DFT results

[DFT-r2SCAN] Sr3CaRh (Ima2): mean Bader charge (Sr) = 0.82 e, mean Bader charge (Ca) = 0.53 e, mean Bader charge (Rh) = -2.98 e